| Compound | System | Theory | Remark | Result |
|---|---|---|---|---|
| H/Si(110) at 1 ML coverage (one H atop each surface Si) | band of the umbrella of CH3 bonded to Si (3 modes per cell) at the reacting site after the step Si-H* + SiMe3(NMe2) → Si-SiMe3* + HNMe2, 1.3 nm² cell | rev-vdW-DF2 | not checked against measurements; the product may have lower forms | infrared band strength per cell for out-of-plane polarisation 3.3 km/mol |
| amorphous SiO2 slab bearing 4.1 OH per square nanometer of surface | band of the twist of SiH2 bonded to I and O (one mode per cell) at the reacting site after the step O-H* + SiH2I2 → O-SiH2I* + HI, 1.5 nm² cell | DFT (PBEsol) | not checked against measurements; one small patch, and a learned potential made the glass; the product may have lower forms; rough, from few k-points | IR band intensity per simulation cell (sum over both field directions parallel to the surface) 100 km/mol |